K2LiVCl6 (space group Fm-3m) | r²SCAN+U | mean Bader basin volume (K): 22.0 Å³ | mean Bader basin volume (Li): 3.6 Å³ | mean Bader basin volume (V): 9.2 Å³ | mean Bader basin volume (Cl): 30.2 Å³
Pd2Pt6In (space group P42/mnm) | r2SCAN meta-GGA | mean Bader basin volume (Pd): 14.3 Å³ | mean Bader basin volume (Pt): 16.4 Å³ | mean Bader basin volume (In): 12.8 Å³